DFT results

According to r2SCAN + spin-orbit coupling, Zr<sub>2</sub>Ni<sub>2</sub>Sn (space group P4<sub>2</sub>/mnm) (r2SCAN lattice parameters and atomic positions) has a ρλ along the a axis at constant λ of 31.4 ×10⁻¹⁶ Ω m², a product of bulk resistivity and electron mean free path for current along c, with constant mean free path of 18.5 ×10⁻¹⁶ Ω m² and a ρλ product (constant mean free path, from the direction-averaged conductivity) of 25.5 ×10⁻¹⁶ Ω m². According to r2SCAN-D4/SMD//B3LYP-D4, the aqueous cleavage of the Si-O bond of Si(OH)2(O⁻)-OSiH3 (a cluster model of SiO2 in an alkali) by water (3 further explicit waters, in pure water, associative path) (remark: this method missed its lab check; the change with temperature is unreliable) has a log10 of the Eyring rate constant per bond (s⁻¹) in pure water at 80 °C of 4.9 and a log10 of the Eyring rate constant per bond (s⁻¹) in pure water at 160 °C of 6.2. At the rev-vdW-DF2 level, the reaction CF3* → CF2* + F* on Rh(111) shows a C–F distance in the transition state, breaking bond of 1.94 angstrom, a TS imaginary mode frequency with a frozen slab (absolute value) of 244 1/cm, a net Bader charge of the adsorbate at the transition state of -0.51 e and a ZPE(TS) − ZPE(reactant state) of -0.04 eV. According to r2SCAN+rVV10, Rh 2-mer on clean Ge(100) reconstructed p(2×2) with buckled dimers (best structure found, including reacted configurations) (remark: this method missed its lab check; an atom lies within the surface; may include a change of the surface itself; it reacts with the surface, and a lower structure may well be missing) has an E<sub>b</sub> = [n E<sub>adatom</sub>/slab − E<sub>cluster</sub>/slab − (n − 1) E<sub>slab</sub>]/n of 0.68 eV. At the DFT-r2SCAN level, an O atom (bonded to 4 In; 3.19 Å from the defect) at an O vacancy holding one H (charge +1; as H on metal; the missing O was bonded to 3 In; nearest metals In at 2.0 Å, In at 2.1 Å, In at 2.2 Å, In at 3.7 Å and In at 3.7 Å) in amorphous In-Ga mixed oxide with a molar In-to-Ga ratio of 3:1 (remark: such values missed their lab check; a learned potential made the glass) shows a ¹⁷O quadrupole coupling constant (C_Q) of -0.85 MHz and a quadrupolar asymmetry of 0.59. At the rev-vdW-DF2 level, SiH3SiH2SiH2 adsorbed on Co/Si-terminated CoSi(100) (remark: this method missed its lab check; an adsorbate has partly split; some starts fell apart, so it may be short-lived) shows an E<sub>f</sub> (vs. SiH<sub>4</sub>(g), H<sub>2</sub>(g)) of -3.41 eV. At the RPBE//r2SCAN+rVV10 level, the reaction Mg(C5H5)2(g) + H* → MgC5H5* + C5H6(g) (exchange with a surface group; the molecule's C atom bonds to the surface group's H atom, and the rest of the molecule stays on the surface) at a surface N adatom on H-passivated Al<sub>0.25</sub>Ga<sub>0.75</sub>N(0001) (2×2) surface with N adatoms (1.04 nm² slab cell) (remark: not checked against measurements; a higher saddle may lie on the way; one random arrangement of the alloy; the saddle covers only a later part of the step) shows an activation barrier relative to the start of the reaction pathway of 1.17 eV, an E<sub>TS</sub> relative to separated reactants of 2.05 eV, a reverse barrier from the adsorbed products of 0.85 eV and a maximum uphill energy along the full pathway through desorption, from any state to any later one of 2.05 eV. According to DFT-HSE06, V_O+NH near the interface of amorphous HfO<sub>2</sub> on amorphous In<sub>2</sub>O<sub>3</sub> (0.6 angstroms inside the In<sub>2</sub>O<sub>3</sub> (amorphous) from interface 1) (remark: one site in one model; this method missed its lab check) has an isotropic 17O hyperfine parameter at the most spin-polarized atom in charge state +1 of -48.9 MHz.